Calculated properties

| Formula | Symmetry | Method | E_VBM − E_VBM(opposite spin) [eV] | Opposite-spin CBM relative to the overall CBM [eV] |
|---|---|---|---|---|
| triclinic Ca3Fe4Mo6O24 | P-1 | r2SCAN+U | 1.44 | 0.01 |
| orthorhombic C6H4CuN4O2 | P212121 | r2SCAN+rVV10 | 0.21 | 1.51 |